Calculated properties

According to r²SCAN+rVV10, a wurtzite ZnO(0001) thin film sandwiched between CoAl(110) electrodes under short-circuit conditions (8 cation planes thick, CsCl-type CoAl strained to fit the film, single domain, at the interface that the polarization points toward) (remark: not checked against measurements; an interface reacted) has a d<sub>int</sub> (last cation plane of the film to first plane of the electrode) of 2.35 Å, a buckling Δz of the first electrode plane of 0.08 Å, a σ<sub>Bader</sub> (electrode half next to the interface) of -0.22 e/nm², an average Bader charge of the film's outermost O atoms of -1.25 e and a Δz<sub>max</sub> of the film's O beyond its outermost cations of -0.68 Å.
At the r²SCAN+rVV10 level, a short-circuited NiAl(001)/Ga<sub>0.67</sub>Sc<sub>0.33</sub>N(0001)/NiAl(001) capacitor with a wurtzite film and Ni-terminated electrodes (8 cation planes thick, ordered alloy with zigzag chains of the rarer cation, CsCl-type NiAl strained to fit the film, abrupt single-domain model, at the interface that the polarization points away from) (remark: not checked against measurements) shows a d<sub>int</sub> (last cation plane of the film to first plane of the electrode) of 2.36 Å, a buckling Δz of the first electrode plane of 0.16 Å, a σ<sub>Bader</sub> (electrode half next to the interface) of 2.93 e/nm², an average Bader charge of the film's outermost N atoms of -1.55 e and a Δz<sub>max</sub> of the film's N beyond its outermost cations of 0.77 Å.
According to r²SCAN+rVV10, an MFM capacitor at V = 0 (film: Pca21 ZrO<sub>2</sub> (001), both electrodes: Mo (110)) (8 cation planes thick, bcc Mo strained to fit the film, abrupt single-domain model, polarization counted from cubic fluorite, with 1/2 O added for each outermost cation at its top interface, polarized away from the top interface, at the interface that the polarization points toward) (remark: not checked against measurements; the film reconstructed here) has a d<sub>int</sub> (last cation plane of the film to first plane of the electrode) of 2.57 Å, a buckling Δz of the first electrode plane of 0.34 Å, a σ<sub>Bader</sub> (electrode half next to the interface) of 0.37 e/nm², an average Bader charge of the film's outermost O atoms of -1.26 e and a Δz<sub>max</sub> of the film's O beyond its outermost cations of 1.12 Å.
At the r²SCAN+rVV10 level, a shorted capacitor of tetragonal (P42/nmc) HfO2 (100) between O-ended IrO2(100) electrodes (8 cation planes thick, clamped to the polar phase's lattice, pseudocubic indices, fourfold axis in the plane along the polar phase's long axis, rutile IrO2 strained to fit the film, abrupt single-domain model, at the wider of its two interfaces) (remark: not checked against measurements; the electrode is strained by up to 5.1%; the film didn't stay uniform, so its phase and any polarization are only the starting ones; an electrode reconstructed; the film reconstructed here) shows a d<sub>int</sub> (last cation plane of the film to first plane of the electrode) of 1.66 Å, a buckling Δz of the first electrode plane of 0.39 Å, a σ<sub>Bader</sub> (electrode half next to the interface) of -1.29 e/nm², an average Bader charge of the film's outermost O atoms of -1.13 e and a Δz<sub>max</sub> of the film's O beyond its outermost cations of 1.13 Å.
According to r²SCAN+rVV10, a shorted MIM capacitor with a wurtzite AlN(0001) dielectric and Pt(111) electrodes (8 cation planes thick, fcc Pt strained to fit the film, single domain, with 1/3 F added for each outermost cation at its top interface, polarized toward the top interface, at the interface that the polarization points away from) (remark: not checked against measurements; an electrode reconstructed) has a d<sub>int</sub> (last cation plane of the film to first plane of the electrode) of 2.64 Å, a buckling Δz of the first electrode plane of 0.35 Å, a σ<sub>Bader</sub> (electrode half next to the interface) of 1.23 e/nm², an average Bader charge of the film's outermost N atoms of -1.95 e and a Δz<sub>max</sub> of the film's N beyond its outermost cations of 0.52 Å.
According to r²SCAN+rVV10, an MFM capacitor at V = 0 (film: Pca21 Hf<sub>0.5</sub>Zr<sub>0.5</sub>O<sub>2</sub> (001), both electrodes: Mo (110)) (8 cation planes thick, ordered alloy, bcc Mo strained to fit the film, abrupt single-domain model, polarization counted from cubic fluorite, with Ru in place of the metal of the electrode's first plane at its top interface, polarized away from the top interface, at the interface that the polarization points away from) (remark: not checked against measurements) has a d<sub>int</sub> (last cation plane of the film to first plane of the electrode) of 2.81 Å, a buckling Δz of the first electrode plane of 0.36 Å, a σ<sub>Bader</sub> (electrode half next to the interface) of 1.61 e/nm², an average Bader charge of the film's outermost O atoms of -1.17 e and a Δz<sub>max</sub> of the film's O beyond its outermost cations of 1.30 Å.
At the r²SCAN+rVV10 level, a shorted capacitor of wurtzite Al0.67Sc0.33N (0001) between Ti-ended TiN(111) electrodes (8 cation planes thick, ordered alloy with zigzag chains of the rarer cation, rock-salt TiN strained to fit the film, abrupt single-domain model, with Mo in place of the metal of the electrode's first plane at its top interface, polarized toward the top interface, at the interface that the polarization points away from) (remark: not checked against measurements; the electrode is strained by up to 5.6%) shows a d<sub>int</sub> (last cation plane of the film to first plane of the electrode) of 2.46 Å, a buckling Δz of the first electrode plane of 0.07 Å, a σ<sub>Bader</sub> (electrode half next to the interface) of 5.75 e/nm², an average Bader charge of the film's outermost N atoms of -2.18 e and a Δz<sub>max</sub> of the film's N beyond its outermost cations of 0.87 Å.
According to r²SCAN+rVV10, a metal-ferroelectric-metal stack of (001)-oriented P4mm PbTiO<sub>3</sub> and Cu(001) electrodes at zero bias (16 cation planes thick, ending in TiO2 below and PbO above, fcc Cu strained to fit the film, abrupt single-domain model, polarized toward the top interface, at the interface that the polarization points away from) (remark: not checked against measurements; the electrode is strained by up to 8.7%) has a d<sub>int</sub> (last cation plane of the film to first plane of the electrode) of 2.25 Å, a buckling Δz of the first electrode plane of 0.00 Å, a σ<sub>Bader</sub> (electrode half next to the interface) of 2.88 e/nm², an average Bader charge of the film's outermost O atoms of -1.20 e and a Δz<sub>max</sub> of the film's O beyond its outermost cations of 0.33 Å.
According to r²SCAN+rVV10, a shorted capacitor of polar (Pca21) Hf0.5Zr0.5O2 (111) between Pt(111) electrodes (6 cation planes thick, ordered alloy, fcc Pt strained to fit the film, abrupt single-domain model, polarization counted from cubic fluorite, with 1 O added for each outermost cation at its top interface, polarized away from the top interface, at the interface that the polarization points away from) (remark: not checked against measurements; an electrode reconstructed) has a d<sub>int</sub> (last cation plane of the film to first plane of the electrode) of 3.60 Å, a buckling Δz of the first electrode plane of 1.94 Å, a σ<sub>Bader</sub> (electrode half next to the interface) of 7.17 e/nm², an average Bader charge of the film's outermost O atoms of -1.02 e and a Δz<sub>max</sub> of the film's O beyond its outermost cations of 2.92 Å.